crystal; space group; system; functional; remark; result
amorphous HfO₂ film surface with an areal OH density of 6.7/nm²; -; "reaction [C4H4N]* + HfCl4 → Cl* + [C4H4N]HfCl3 at a full inhibitor layer of pyrrole (bound by pyrrole + OH* → C4H4N* + H2O; 3.3 per nm²), 1.19 nm² supercell"; optB88-vdW//r2SCAN+rVV10; "not checked against measurements; in the adsorbed product the ligand only bridges to the surface; one patch of a glass that a learned potential made; other bonds change too"; reaction energy with the products still adsorbed, referenced to the separated reactants -0.91 eV
the gas-phase ion-pair formation e⁻ + ZrH3Cl → ZrH2Cl⁺ + H⁻ + e⁻; -; -; B2GP-PLYP-D3(BJ)//ωB97X-D3(BJ); not checked against measurements; thermochemical threshold Eth(0 K) 9.95 eV
amorphous Si₃N₄ with 4.3×10¹⁴ cm⁻² NH₂ and 4.3×10¹⁴ cm⁻² NH; -; "bis(ethylcyclopentadienyl)ruthenium adsorbed on a full inhibitor layer of butyltrihydroxysilane (bound by Si(nBu)(OH)3 + NH2* → SiC4H11O3* + NH3; 3.4 per nm²), less one molecule per cell,, surface cell area 1.16 nm², p = 10 Pa"; transition-state theory on r2SCAN+rVV10; "not checked against measurements; one patch of a glass that a learned potential made; the reference layer relaxed to a lower form; the slab has a lower form; with estimated vibrations"; common logarithm of the fraction of sites occupied by the intact molecule at equilibrium at 250 °C, disregarding reactions -3.1
copper (Cu); Fm3̄m; cleavage along a (111) plane doped with Si at Cu sites, silicon sheet concentration 4.52/nm², equivalent to 1 in every 4 primitive planar cells, neutral supercell, to be split at an interlayer distance of 2.06 Å, Si in the still intact crystal; r²SCAN; -; "QTAIM atomic charge q(Si) 0.12 e; nearest Si–Cu separation 2.525 angstrom; dilation normal to the plane of the sheet 0.02 angstrom"